{"compound": "TaV₂ Laves phase", "space_group": "Fd3̄m", "method": "GGA-PBE", "density of electronic states g(E) within roughly 0.4 eV on either side of the Fermi level [states/eV per atom]": 1.047}
{"compound": "N₂TaW", "space_group": "P3m1", "system": "molybdenum substituting for tungsten, with 25% molybdenum", "method": "GGA-PBEsol", "density of electronic states g(E) within roughly 0.4 eV on either side of the Fermi level [states/eV per atom]": 0.604}